With LDA, we obtain for ilmenite-type ZnGeO3 in R-3 a volume of 10 Å³/atom.
Calculations on rhombohedral AuSbSe$_{2}$ in R$\bar{3}$m, No. 166 (keeping the AuIrSe$_{2}$ lattice) with LDA yield a calculated band gap of 0.0 eV.
With r2SCAN, we obtain for tetragonal barium tungsten selenide (BaWSe$_{4}$) in I4$_{1}$/a, No. 88 (remark: without LO-TO splitting) a top optical phonon of 320 cm-1.
Calculations on hexagonal intermetallic Au$_{3}$Pd$_{2}$In in P$\bar{6}$m2, No. 187 (keeping the Au$_{3}$Ag$_{2}$In lattice) with PBEsol yield a density of states within about 0.2 eV of the Fermi level of 0.455 states/eV per atom, a Drude plasma energy (mean over directions) of 6.349 eV, a Drude plasma energy (in the basal plane) of 6.618 eV, a Drude plasma energy (along c) of 5.774 eV, a resistivity times mean free path, ρλ (mean over directions) of 10.70 10⁻¹⁶ Ω m² and a resistivity times mean free path, ρλ (in the basal plane) of 9.310 10⁻¹⁶ Ω m².
With r2SCAN+D3(BJ), we obtain for trigonal MoVS$_{2}$Se$_{2}$ in P3m1, No. 156 (2 GPa) a change in volume of -3.914 %.
Calculations on orthorhombic TiSi$_{3}$C$_{4}$ in Amm2, No. 38 (+2% biaxial strain parallel to (001), zero out-of-plane strain) with r2SCAN yield a mean distance to the nearest neighbour of 1.927 Å, a shortest distance from C to its first shell of neighbours of 1.902 Å and a longest distance from C to its first shell of neighbours of 2.040 Å.
With HSE06, we obtain for triclinic MoN$_{2}$F$_{4}$ in P$\bar{1}$, No. 2 (uniaxial strain ε = -0.8% along [100]) a net moment of 0.3 μB/atom.
Calculations on tetragonal intermetallic Ru$_{2}$PtPd in P4/mmm, No. 123 (keeping the Fe$_{2}$PtPd lattice) with PBEsol+DMFT yield a largest lasting moment of a d shell in the paramagnet of 0.270 μB, a largest instantaneous moment of a d shell of 1.617 μB and a mass enhancement of the quasiparticles of 1.237.